Calculated properties

compound	case	functional	remark	¹⁷O quadrupole coupling constant (C_Q) [MHz]	η (EFG)
amorphous InGaZnO_x (In/Ga/Zn molar ratio 2/1/3)	O atom (bonded to 4 Zn; 3.03 Å from the defect) at interstitial H (charge -1; as a hydroxyl; nearest metals Zn at 2.4 Å, Zn at 2.5 Å, Ga at 2.5 Å, In at 2.8 Å and Ga at 3.0 Å)	r²SCAN	such values missed their lab check; a learned potential made the glass; metals trap two of the electrons, and in HSE06 such forms are almost never as stable as charge +1; includes a lasting rearrangement of the glass	1.73	0.68